Simulation summary

- Ta((CH3)3CN)(N(CH3)2)2(NH) adsorbed on N-terminated ε-TaN(10-11): rev-vdW-DF2 smallest bond length between Ta of the adsorbate and N of the surface 2.30 Å, shortest tantalum-tantalum bond from adsorbate to surface 3.15 Å, smallest bond length between H of the adsorbate and Ta of the surface 2.21 Å, smallest bond length between N of the adsorbate and Ta of the surface 2.12 Å, longest C-C bond length in the adsorbate 1.55 Å, longest intra-adsorbate Ta-N bond length 2.23 Å